At the rVV10 level, Ge2TeSe4S2 in C2, no. 5 (under uniaxial strain of -2% in the [010] direction) shows a density of states within about 0.2 eV of the Fermi level of 0.202 states/eV per atom, an energy relative to the unstrained cell of 2.015 meV/atom and a uniaxial stress, positive in tension of -1.338 GPa.

According to PET-OMat-S (machine-learned potential), LaNi2In2B in P4/mmm, no. 123 has an elastic constant C44 of 60.07 GPa, a Poisson's ratio (Hill average) of 0.283, a longitudinal speed of sound in a polycrystal of 4.662 km/s, a transverse speed of sound in a polycrystal of 2.566 km/s and an elastic Debye temperature of 326.4 K.

At the GAM level, Ta2Cr in P4/nmm, no. 129 (remark: without LO-TO splitting) shows a top optical phonon of 306 cm-1.

At the r²SCAN+D3(BJ)-ATM level, Mg2H2O3 in P-3m1, no. 164 (under uniaxial strain of -3% in the [11-20] direction) shows a volume of 8.2 Å³/atom.

According to HSE06, Rh2PdAuNi4Ge4 in I4mm, no. 107 (-0.8% biaxial strain parallel to (001)) has a computed band gap of 0.00 eV.

At the WC level, NaAg2InCl6 in R3, no. 146 shows a volume of 24.2 Å³/atom.

At the PBEsol level, FeCd2Ag in P4/mmm shows a net moment of 0.60 μB/atom.

According to PBEsol, MgGeP2O8 in C2/m, no. 12 (under uniaxial strain of +2% in the [001] direction) (remark: without LO-TO splitting) has a top optical phonon of 1216 cm-1.

According to EV93, Hf3TiRh4Bi4 in P-43m, no. 215 has a mean electron mass of 0.44 m_e.

At the PBEsol level, Sc4Pd3PtBi4 in P-43m, no. 215 (with the lattice vectors of Gd4Pd3PtBi4) shows a computed band gap of 0.00 eV.

According to EAM (force field), Ta3W2Co in P4/mmm has a lowest optical phonon at the zone centre (negative if imaginary) of 77.96 cm⁻¹.

According to SOGGA, BaScSb in P4/nmm has a volume of 31.4 Å³/atom.

At the PET-OMat-S (machine-learned potential) level, GdIr2Si2 in I4/mmm, no. 139 shows a volume of 16.9 Å³/atom.

According to r²SCAN, SrRhAs in P6_3/mmc, no. 194 has a resistivity times mean free path, ρλ (along c) of 59.06 10⁻¹⁶ Ω m².

According to r²SCAN, CaGeO3 perovskite in Pnma (+0.5% uniaxial strain along [001]) has a longest distance from O to its first shell of neighbours of 1.908 Å and a mean transverse strain of -0.137 %.

At the vdW-DF3-opt2 level, rhombohedral selenium in R-3, no. 148 (under 6 GPa pressure) shows a lowest optical phonon at the zone centre (negative if imaginary) of 101.5 cm⁻¹.

At the PBEsol level, ordered Cd0.2Zn0.8O in R3m, no. 160 (+2% biaxial strain parallel to (0001)) shows a volume of 12.8 Å³/atom.

According to PBEsol, Rb5ClI4 in Immm (remark: without LO-TO splitting) has a top optical phonon of 114 cm-1.

According to r²SCAN, AlIn3O6 in R3 has a computed smallest direct gap of 2.542 eV.

At the MS0 level, K4SeSO6 in P3m1, no. 156 (-2% biaxial strain parallel to (0001)) shows a computed smallest direct gap of 5.026 eV.

According to PET-OMAD-S (machine-learned potential), Cu2HgSiSe4 in I-42m, no. 121 has an elastic constant C44 of 32.71 GPa, a Poisson's ratio (Hill average) of 0.346, a longitudinal speed of sound in a polycrystal of 3.923 km/s, a transverse speed of sound in a polycrystal of 1.903 km/s and an elastic Debye temperature of 227.2 K.

At the r²SCANh level, wurtzite-derived Mg2SbN3 ([001] axis strained by -2.4%, remaining dimensions unchanged) shows a computed band gap of 2.69 eV.

According to r²SCAN+D3(BJ), Pt5S3Se5Te2 in P3m1, no. 156 (-1% biaxial strain parallel to (0001)) has a strain normal to the (0001) plane of 1.905 %.

At the r²SCAN level, Co2Sn3Pb in Fmm2 (at 6 GPa) shows a volume of 17.8 Å³/atom.

At the rVV10 level, lithium fluorosulfonate in C2/m, no. 12 (-0.75% biaxial strain parallel to (001)) shows a computed band gap of 5.59 eV.

According to LDA, Mn2FeNi in Pmm2 (at 6 GPa) has a volume of 9.7 Å³/atom.

According to HSE06, MgBe2ZnSeS3 in Cm, no. 8 has a computed band gap of 3.62 eV.

According to r²SCAN, dimanganese nitride in P6_3/mmc, no. 194 ((0001)-plane biaxial strain: +3.6%, cell clamped out of plane) has a lowest optical phonon at the zone centre (negative if imaginary) of 155.6 cm⁻¹.

According to r²SCAN, Ni2In3 in P-3m1, no. 164 (under uniaxial strain of +0.8% in the [11-20] direction) has a density of states within about 0.2 eV of the Fermi level of 0.316 states/eV per atom, an energy relative to the unstrained cell of 0.491 meV/atom and a uniaxial stress, positive in tension of 1.017 GPa.

According to MACE-MPA-0 (machine-learned potential), Ga3BN2P2 in P-4m2, no. 115 (with the lattice vectors of Al3BN2P2) (remark: without LO-TO splitting) has a top optical phonon of 489 cm-1.

At the CHGNet 0.3.0 (machine-learned potential) level, Ti3Co2Ir3 in P-62m, no. 189 ([0001] axis strained by -3.6%, remaining dimensions unchanged) (remark: without LO-TO splitting) shows a top optical phonon of 243 cm-1.

At the optB88-vdW level, Sr2ScNbO6 in Fm-3m shows a computed band gap of 2.66 eV.